[RPBE] ordered Sn0.5Ge0.5 (P3m1), Bi substitutional on Sn (BiSn) (site 3 of 4), 25% Bi: average DOS within approximately ±0.4 eV of the Fermi level = 0.342 states/eV per atom
[r2SCAN] WMoN2 (P63/mmc), neutral W vacancy, 32-atom cell: average DOS within approximately ±0.4 eV of the Fermi level = 0.326 states/eV per atom
[PBE] La6In2CO (P4/mmm): average DOS within approximately ±0.4 eV of the Fermi level = 0.665 states/eV per atom, G_VRH = 38.03 GPa, Young's modulus (Voigt–Reuss–Hill average) = 94.09 GPa, c11 = 113.2 GPa, c12 = 33.14 GPa, c13 = 31.34 GPa
[LAK] Hf4C3N (Pm-3m), neutral Hf vacancy (next to 4 C and 2 N), 32-atom cell: average DOS within approximately ±0.4 eV of the Fermi level = 0.155 states/eV per atom
[PBEsol] CrFeB4 (P-6m2), Mn substitutional on Fe (MnFe), 1 in 4: average DOS within approximately ±0.4 eV of the Fermi level = 0.459 states/eV per atom, DOS spin polarization near EF = -0.30 %, cell spin magnetic moment = 0.266 μ_B, highest spin moment of any atom = 0.064 μ_B
[r2SCAN] Hf3NbTi4Si8 (Pmm2): average DOS within approximately ±0.4 eV of the Fermi level = 0.511 states/eV per atom
[PBEsol] TaCuAl10 (P-1), neutral Al vacancy defect (VAl) (next to 10 Al, 1 Cu and 1 Ta), 36-atom cell: average DOS within approximately ±0.4 eV of the Fermi level = 0.387 states/eV per atom
[PBEsol] Mn3Sn (P63/mmc), Sb substitutional on Sn (SbSn), 1 in 6: average DOS within approximately ±0.4 eV of the Fermi level = 1.034 states/eV per atom, DOS spin polarization near EF = 28.70 %, cell spin magnetic moment = 29.58 μ_B, highest spin moment of any atom = 1.618 μ_B
[PBEsol] A15 Nb3Rh, neutral Nb vacancy defect (VNb), 32-atom cell: average DOS within approximately ±0.4 eV of the Fermi level = 0.935 states/eV per atom
[r2SCAN] Hf3CN2 (P-3m1): average DOS within approximately ±0.4 eV of the Fermi level = 0.249 states/eV per atom
[optB88-vdW] Ru3Pt5 (C2/m), neutral Ru vacancy defect (VRu) (next to 4 Pt and 8 Ru), 24-atom cell: average DOS within approximately ±0.4 eV of the Fermi level = 1.157 states/eV per atom
[LDA] ordered HfS0.5Se0.5Te (P3m1): average DOS within approximately ±0.4 eV of the Fermi level = 0.211 states/eV per atom